Simulation summary

With ωB97M-V/SMD//B3LYP-D4 with no outer waters, we obtain for [W(OH)₂(H₂O)₄]²⁺ dissolved in water (S = 1 state in an octahedral environment) a lowest W–OH Wiberg bond index of 0.93, a largest Wiberg index between tungsten and any coordinated OH⁻ of 0.95, a lowest Wiberg index between tungsten and an aqua ligand of 0.30 and a W–H₂O Wiberg bond order (highest value) of 0.40.
With hybrid DFT (HSE06), we obtain for a substitutional rhodium impurity at the aluminum site (Rh_Al) in cubic AlAs a most positive thermodynamically stable charge state of 1 e.
With detailed balance with unit sticking on rev-vdW-DF2, we obtain for Mo(CH₂CHCHCH₂)₃(ads) on Mo(110) (remark: this method missed its lab check on binding energies; some starts fell apart, so it may be short-lived) a log10 of the desorption rate constant in s⁻¹ at 200 °C of -51.2, a log10 of the desorption rate constant in s⁻¹ at 300 °C of -39.0 and a log10 of the desorption rate constant in s⁻¹ at 400 °C of -30.5.
With PBEsol on rescaled r²SCAN geometries, we obtain for a free-standing 1.7 nm thick (001) film of TiSi2 in Fddd (with a the shortest axis and c the longest, 8 atomic layers) (remark: not checked against measurements) an E − E_bulk per atom at 0 K of 0.217 eV/atom and an excess energy normalized by the nominal surface area at 0 K of 2.14 J/m².
With ωB97M-V//ωB97X-D3(BJ), we obtain for the SH⁺ + Hf + 2e⁻ fragmentation channel of gas-phase Hf(SH) under electron ionization (remark: not checked against measurements; an atom's spin-orbit lowering may be too small; the neutral has a lower form) an E_th (thermochemical, 0 K) of 14.15 eV.
Calculations on Mg-doped polar orthorhombic HfO₂ (Pca2₁) with Mg on 3.12% of cation sites and charge-compensating vacancies on 1.56% of O sites ((111) thin film under +3% biaxial strain, one quasirandom Hf₃₁MgO₆₃ supercell) with HSE06 on r²SCAN+rVV10 geometries (remark: not checked against measurements) yield a theoretical band gap E_g (counting any defect levels) of 5.41 eV.
With HISS + one-dimensional multiphonon theory with HSE06 coupling, we obtain for a substitutional manganese impurity at the silicon site (Mn_Si) in zinc-blende SiGe in F4̄3m (ordered compound, not a random alloy, M_tot(q = 0) = 3 μB, M_tot(q = -1) = 4 μB) (remark: may be a broken-symmetry spin state; the carrier changes its orbital on the way; from an extrapolated curve; other routes probably dominate; such values missed their lab check badly, and real capture can be far faster) a σ_p(T = 300 K) for direct multiphonon capture of a hole at a defect of charge -1 of 1.7e-20 cm².
Calculations on the gas-phase electron-impact dissociative ionization e + InCl₃(PH₃) → InCl₃⁺ + PH₃ + 2e with PBE0-D3(BJ)//ωB97X-D3(BJ) (remark: not checked against measurements) yield an E_th (thermochemical, 0 K) of 11.56 eV.
Calculations on a gallium–phosphorus divacancy (V_Ga–V_P) in cubic GaP (charge -1, spin 1/2, about Cs symmetry, nucleus: Ga with 4 P at 2.36 to 2.38 Å, 3.71 Å from the atom with the most spin, mean of 2 alike) with DD-PBE0 on HSE06 geometries (remark: this charge is never the stable one) yield a site spin magnetisation (Voronoi-cell integration) of 0.008 electrons.
Calculations on solid Sn(C6H12NS2)2(C4H9)2 (C6H12NS2 has SMILES CCCCN(C)C(=S)[S-], C4H9 has SMILES [CH2-]CCC) (crystalline molecular solid, C2/c symmetry, primitive-cell Z = 2) with rev-vdW-DF2 yield a density of 1.415 g/cm3, a unique-axis cell parameter of 7.036 Å and a wavenumber of the lowest-lying optical phonon at the Brillouin zone center of 18 cm⁻¹.
Calculations on Cl substituting for Sc at the coincidence interface of Al₃Sc(111) with Ti-terminated TiN(111) (one solute per 0.87 nm² of interface, lattice-matched at 1:4 surface cells with a 0° twist, mismatch strain of -3.4% and -3.4% taken up by TiN) with DFT (r2SCAN) (remark: this method missed its lab check; an idealized interface, with no sites tried inside the TiN; the conductor would break within itself first) yield a Rice-Wang change in work of separation per solute atom, solute on the TiN fracture surface (negative if embrittling) of -2.27 eV and a ΔW_sep/A, solute on the TiN fracture surface of -0.42 J/m².
Calculations on a C atom (bonded to H, N and 2 C; C-N 1.45 Å, C-C 1.52 to 1.53 Å) of gaseous N,N'-diisopropyl-N'',N''-dimethylguanidine (Hguan) (isolated, in vacuum) with PBEsol ΔSCF on r²SCAN+rVV10 geometries yield a C 1s core ionization energy (vacuum-level reference, calibrated using one measured peak) of 290.93 eV and a C 1s BE shift from C with 4 bonded H neighbors in CH₄ vapor of 0.09 eV.
With ωB97M-V//ωB97X-D3(BJ), we obtain for the polar dissociation of an isolated CHCl molecule to CH⁺ and Cl⁻ by electron impact (remark: not checked against measurements; a ground state's spin is unsure) an E_th (thermochemical, 0 K) of 11.18 eV.
With ωB97M-V//ωB97X-D3(BJ), we obtain for the gas-phase dissociative ionization e⁻ + BH(OMe)2 → B(OMe)2⁺ + H + 2 e⁻ (remark: not checked against measurements) an E_th (thermochemical, 0 K) of 10.49 eV.
With DFT (r2SCAN), we obtain for an O atom (bonded to 1 Ga and 3 Zn; 3.96 Å from the defect) at interstitial H (charge +1; as a hydroxyl; nearest metals Ga at 2.3 Å, Zn at 2.4 Å, Zn at 2.5 Å, Zn at 2.6 Å and In at 3.1 Å) in a-In–Ga–Zn–O with cation ratio In:Ga:Zn = 1:1:2 (remark: such values missed their lab check; a learned potential made the glass) a C_Q(¹⁷O) of 1.15 MHz and an EFG asymmetry parameter η of 0.45.
Calculations on the etch step (*N)2(*NH)Si(OH) + HCOOH(g) → (*N)(*NH)Si(OCHO)(OH) + *NH (HCOOH breaking the Si-N back bond (to *N)) on β-Si3N4(0001) with 6.0 NH2 and 6.0 NH per nm² (1.50 nm² cell) with transition-state theory on r²SCAN+rVV10 (remark: this method missed its lab check on barriers; a higher saddle may lie on the way) yield a log10 of the rate of passage through the TS in s⁻¹ per free site from the gas-phase reactant at 1 Torr and 250 °C of -9.9, a log10 of the rate of passage through the TS in s⁻¹ per free site from the gas-phase reactant at 1 Torr and 600 °C of -5.4, a log10 of the elementary-step rate constant in s⁻¹ from the adsorbed state at T = 25 °C of -18.6, a log10 of the elementary-step rate constant in s⁻¹ from the adsorbed state at T = 250 °C of -5.3 and a log10 of the elementary-step rate constant in s⁻¹ from the adsorbed state at T = 600 °C of 1.7.
With r²SCAN+rVV10, we obtain for the band of the wag of SiH2 bonded to Cl and Si (one mode per cell) at the reacting site after the step SiH2Cl2(g) → SiH2Cl* + Cl* (at an adatom and the nearest rest atom (bare Si and bare Si)) on clean Si(111)-2×2 with adatoms (1.5 nm² per periodic cell) (remark: not checked against measurements; this method's intensities are noisy on Si and Ge, and weak ones by twofold or more; the product may have lower forms) an IR intensity per cell from the dynamic dipole normal to the surface of 58 km/mol.
Calculations on Hf_i near the m-HfO₂(001)/a-SiO₂ interface (host a-SiO₂, depth from interface 2: 1.1 Å, bonded neighbors: 5 O at q = +4, 6 O at q = -2) with hybrid DFT (HSE06) (remark: one site in one model; includes a wider rearrangement of the stack; the defect moves or rebonds away from this site; not converged with the cell's size; this method missed its lab check) yield a CTL (+4/+2) relative to the m-HfO₂ VBM of 3.20 eV, an ε(+4/+2) below the conduction band minimum of monoclinic HfO₂ of 2.48 eV, an E(+4/+2) − E_V, with E_V of amorphous SiO₂ of 3.81 eV and a depth of the (+4/+2) defect level below the conduction band edge of amorphous SiO₂ of 3.66 eV.
Calculations on the gas-phase dissociative electron attachment e⁻ + WOCl4(NCMe) → WCl4(NCMe) + O⁻ (NCMe: acetonitrile) with B2GP-PLYP-D3(BJ)//ωB97X-D3(BJ) (remark: not checked against measurements) yield an E_th (thermochemical, 0 K) of 4.73 eV.
With ωB97M-V/SMD//B3LYP-D4 with no outer waters, we obtain for the aqueous conversion of [MoO2(C6H6O7)(OH)]⁻ (distorted octahedral, singlet, ligand bound by 1 alcohol O and 2 carboxyl O, protonated at carboxyl O ×2) to [MoO2(C6H6O7)(OH)]⁻ (trigonal bipyramidal, singlet, ligand bound by 1 alcohol O and 1 carboxyl O, protonated at carboxyl O ×2) (ligand, in any protonation state: citrate) (remark: not checked against measurements) a Gibbs energy change under standard-state conditions at 25 °C of 15.7 kJ mol⁻¹.
Calculations on N₂O on Ru(0001) precovered with 0.25 ML O in hcp sites, (2×2) cell (adsorbed as the whole molecule, 0.99 per square nanometre) with r²SCAN+rVV10 (remark: not checked against measurements; at best metastable, as a reacted form is lower in r2SCAN+rVV10) yield an E_ad (negative values indicate attraction to the surface) of -0.87 eV.
With RPBE + harmonic transition-state theory on rescaled rev-vdW-DF2 geometries and vibrations, we obtain for outward diffusion of C at the Co/Si-terminated CoSi(100) surface (1.3 C atoms/nm², from its most stable site up to 2.15 Å deep to that on the surface) (remark: not checked against measurements; almost no barrier, so only a formal rate) a decimal logarithm of the rate constant k in reciprocal seconds at 200 °C of 13.0, a decimal logarithm of the rate constant k in reciprocal seconds at 300 °C of 13.0 and a decimal logarithm of the rate constant k in reciprocal seconds at 400 °C of 13.0.
Calculations on interstitial B in monoclinic HfO2 in P21/c (charge -1, atom: B with 1 O at 1.41 Å and 3 Hf at 2.31 to 2.42 Å, part of the defect) with DFT (r2SCAN) yield a net Bader charge on B in the ground state of 0.07 e.
With RPBE//rev-vdW-DF2, we obtain for the reaction Ti(CH3)2Cp2* → Ti(CH3)2(Cp)* + (Cp)* on Al-terminated Al3Ti(110) (remark: it probably has a faster way to split; only an estimate, as no saddle converged; the reactant is unbound in this method, so this means little) a reaction barrier measured from the adsorbed reactant of 2.03 eV.
Calculations on an O atom (neighbours Ga at 1.82 Å (which has 4 O), Ga at 1.84 Å (5 O), Zn at 2.10 Å (4 O)) in InGaZnO₄ (amorphous) (defect-free, melt-quenched sample 2, broadened by 1 eV, energy scale aligned to the experimental peak of ZnO) with r²SCAN with a full core hole (remark: such values missed their lab check; a learned potential made the glass) yield an O K-edge onset energy (σ = 0.25 Mb) of 532.55 eV, a center of mass of the O K-edge XAS spectrum between 528 and 548 eV of 538.50 eV, a position of the 1st of 3 absorption peaks at the O K edge of 534.7 eV, an O K-edge XAS peak position (peak 2 of 3) of 538.2 eV and a position of the 3rd of 3 oxygen K-edge X-ray absorption peaks of 542.1 eV.
Calculations on the reaction RuF4* → RuF3* + F* on Al-terminated RuAl(100) precovered with 7.4 C per nm² (1.07 nm² cell) with optB88-vdW//rev-vdW-DF2 (remark: the same calculation in rev-vdW-DF2 missed its lab check on clean surfaces' barriers; the layer has a lower arrangement that the search missed; the surface itself rearranges; the layer rearranges into a lower form than its reference; the search may have missed a lower arrangement of the layer; further bonds break past the saddle) yield a transition-state energy relative to that on the clean surface, both referenced to the gas phase of 0.12 eV.
With r²SCAN+rVV10, we obtain for substrate-free 1L 1T-PtSe₂ containing an intralayer H interstitial (remark: such values missed their lab check) an acceptor ionization energy (-/0) of 1.16 eV, an E_CBM - E(-/0) of 0.41 eV and a vacuum-referenced (0/-1) charge transition level of -4.79 eV.
With ωB97M-V//ωB97X-D3(BJ), we obtain for gaseous B(OMe) (name: methoxoboron) a change in cation energy upon geometry optimization from the neutral structure of -0.35 eV.
Calculations on a pair of substitutional Al and Cl atoms on the Cu sublattice of Cu in Fm3̄m (d = 5.10 Å vs 5.05 Å on the ideal lattice, 1 host neighbor in common, 108-site cell) with RPBE on rescaled r²SCAN geometries (remark: the same calculation in r2SCAN missed its lab check on indium's pairs in Cu and Ag) yield a pair binding energy (positive when binding is favorable) of 0.021 eV.
With DFT (r2SCAN), we obtain for Cd on Zr's site in monoclinic ZrO2 in P21/c (charge 0, atom: O with 1 O at 1.48 Å and 2 Zr at 2.13 to 2.31 Å, 3.1 Å from the defect) a net Bader charge on O in the ground state of -0.70 e and an O Bader charge variation ΔQ with respect to the perfect lattice of 0.60 e.
With DFT (PBEsol), we obtain for cation-codoped polar orthorhombic HfO₂ containing In (3.12% of cation sites) and Ta (3.12% of cation sites) (σ = 0, single SQS configuration, Hf₃₀InTaO₆₄) (remark: not checked against measurements) a theoretical band gap E_g (counting any defect levels) of 3.72 eV.
With binary-encounter-Bethe (BEB) theory on Hartree-Fock orbitals with an ωB97M-V threshold, we obtain for gaseous SiF3(OEt) (name: ethoxytrifluorosilane) (remark: not checked against measurements) a total cross section for ionization by electron impact at 100 eV of 10.8 Å², a total cross section for ionization by electron impact at 200 eV of 9.54 Å², a total cross section for ionization by electron impact at 500 eV of 6.09 Å² and a total cross section for ionization by electron impact at 1000 eV of 3.82 Å².